Calculations on tetragonal Bi4Ba8OF2 (I4/mmm, no. 139) with r2SCAN+rVV10 yield a shear modulus μ of 21.7 GPa, a tensile modulus of 54.6 GPa, a Poisson ratio of 0.26, a density ρ of 6.30 g cm⁻³, an incompressibility K of 37.6 GPa and a universal elastic anisotropy index of 0.29. With r2SCAN meta-GGA, we obtain for orthorhombic Pt5Rh2Ni (Fmmm, no. 69) a shear modulus μ of 98.2 GPa, a tensile modulus of 260 GPa, a Poisson ratio of 0.32, a density ρ of 17.7 g cm⁻³, an incompressibility K of 243 GPa and a universal elastic anisotropy index of 0.49. Calculations on orthorhombic Zn11Mn3 (Immm, no. 71) with r2SCAN meta-GGA yield a shear modulus μ of 52.1 GPa, a tensile modulus of 131 GPa, a Poisson ratio of 0.25, a density ρ of 7.15 g cm⁻³, an incompressibility K of 88.0 GPa and a universal elastic anisotropy index of 0.11. Calculations on monoclinic ScBiS3 (P21/m, no. 11) with r2SCAN+rVV10 yield a shear modulus μ of 14.1 GPa, a tensile modulus of 36.6 GPa, a Poisson ratio of 0.30, a density ρ of 4.63 g cm⁻³, an incompressibility K of 14.2 GPa and a universal elastic anisotropy index of 23.